ωB97M-V//ωB97X-D3(BJ) run on RuFCl3⁻(g) → RuCl3⁻(g) + F(g) (remark: not checked against measurements) finished: E_diss at 0 K = 3.77 eV